r²SCAN+U+rVV10 run on WOF4 (space group I4/m), (110) surface finished: E_surf = 0.1 J m⁻²
r²SCAN+rVV10 run on Be2TeSe (space group Pna21), (110) surface finished: E_surf = 0.6 J m⁻²
r2SCAN meta-GGA run on CsRb2Hf3Ge3TaO16 (space group Cm), (001) surface finished: E_surf = 0.6 J m⁻²
r2SCAN meta-GGA run on monoclinic SrAcGaTiO6 (space group P2_1/m), (001) surface plane finished: E_surf = 1.3 J m⁻²
r2SCAN meta-GGA run on zinc-blende GeSi (space group F-43m), (211) surface (remark: may be polar) finished: E_surf = 1.4 J m⁻²
r²SCAN+rVV10 run on hexagonal LiSrP (space group P6_3/mmc), (10-10) surface plane finished: E_surf = 0.9 J m⁻²
r2SCAN meta-GGA run on tetragonal Cs2SnGe (space group I-4c2), (110) surface plane finished: E_surf = 0.2 J m⁻²
r²SCAN+rVV10 run on cubic InSb3O6 (space group Ia-3), (321) surface plane (remark: perhaps lowered by a distortion) finished: E_surf = 0.2 J m⁻²
r2SCAN meta-GGA run on Ca3Mg5Zn10 (space group Cc), (021) surface finished: E_surf = 0.9 J m⁻²
r2SCAN meta-GGA run on fergusonite LuNbO4 (space group C2/c), (010) surface finished: E_surf = 0.8 J m⁻²
r2SCAN meta-GGA run on tetragonal Fe4CoAlSi4 (space group P4mm), (105) surface plane finished: E_surf = 1.9 J m⁻²
r2SCAN meta-GGA run on orthorhombic Pb3Ce4Zr3O20 (space group Pmm2), (101) surface plane finished: E_surf = 0.9 J m⁻²
r2SCAN meta-GGA run on orthorhombic Cs2ZrTe3 (space group Cmcm), (311) surface plane finished: E_surf = 0.2 J m⁻²
r²SCAN+rVV10 run on monoclinic VS3 (space group P2_1/m), (102) surface plane (remark: may be polar) finished: E_surf = 0.4 J m⁻²
r²SCAN+rVV10 run on Ti4SnTe (space group I4mm), (001) surface finished: E_surf = 1.1 J m⁻²
r²SCAN+D4 run on orthorhombic Hg2Se (space group Cmcm), (110) surface plane finished: E_surf = 0.3 J m⁻²
r2SCAN meta-GGA run on cristobalite-type PON (space group I2_12_12_1), (101) surface plane (remark: may be polar) finished: E_surf = 2.0 J m⁻²
r2SCAN meta-GGA run on triclinic Hg3V2O6 (space group P-1), (101) surface plane finished: E_surf = 0.2 J m⁻²
r2SCAN meta-GGA run on cubic Rb2Pt (space group Fm-3m), (331) surface plane finished: E_surf = 0.2 J m⁻²
r2SCAN meta-GGA run on rhombohedral NaSn4As3 (space group R-3m), (01-15) surface plane finished: E_surf = 0.4 J m⁻²
r2SCAN meta-GGA run on cubic Fe2CoRu (space group Fm-3m), (331) surface plane finished: E_surf = 2.8 J m⁻²
r²SCAN+rVV10 run on HfAs2S2 (space group R-3m), (0001) surface finished: E_surf = 0.1 J m⁻²
r²SCAN+rVV10 run on rhombohedral Mg3VS4 (space group R-3m), (01-18) surface plane finished: E_surf = 0.7 J m⁻²
r2SCAN meta-GGA run on CaSb2O4 (space group P42/mbc), (100) surface finished: E_surf = 0.5 J m⁻²
r2SCAN meta-GGA run on orthorhombic HfZr2O (space group Pnna), (010) surface plane finished: E_surf = 1.9 J m⁻²
r2SCAN meta-GGA run on monoclinic PtPHSe (space group Pc), (010) surface plane finished: E_surf = 1.0 J m⁻²
r²SCAN+rVV10 run on cubic KAu (space group Fm-3m), (110) surface plane finished: E_surf = 0.3 J m⁻²
r2SCAN meta-GGA run on monoclinic SrOs2RhIrB4 (space group P2), (001) surface plane finished: E_surf = 2.1 J m⁻²
r2SCAN meta-GGA run on WMo2Tc3Al (space group P4/mmm), (001) surface finished: E_surf = 2.5 J m⁻²
r2SCAN meta-GGA run on TiAuTl (space group F-43m), (210) surface finished: E_surf = 1.2 J m⁻²
r²SCAN+rVV10 run on KLaCd2Te2S2 (space group P-3m1), (11-20) surface finished: E_surf = 0.5 J m⁻²
r2SCAN meta-GGA run on PbTa2O6 (space group Pnma), (010) surface finished: E_surf = 0.8 J m⁻²